First-principles data

clean Ru(0001) surface, reaction Ru(tmm)(CO)3 → Ru(tmm)(CO)2* + CO* (Ru(tmm)(CO)3 = tricarbonyl(trimethylenemethane)ruthenium) at a full inhibitor layer of butyltrihydroxysilane (bound by Si(nBu)(OH)3 → SiC4H11O3* + ½ H2; 5.1 per nm²), surface cell area 1.57 nm², p = 10 Pa by transition-state theory on rev-vdW-DF2//r²SCAN+rVV10 (remark: not checked against measurements; a structure isn't fully relaxed; from a constrained structure, not a true saddle; the final products' energy is unknown; the inhibitors move aside, over an unknown barrier; with estimated vibrations) -> log10 of net reaction events per site per second at 150 °C, disregarding competing reactions -67.9, log10 of net reaction events per site per second at 250 °C, disregarding competing reactions -55.2, log10 of net reaction events per site per second at 350 °C, disregarding competing reactions -46.5